PdAuAg4 (space group C2/m), neutral Au-on-Pd antisite, 36-atom cell, from the pure elements; DFT-r2SCAN; E_form: 0.20 eV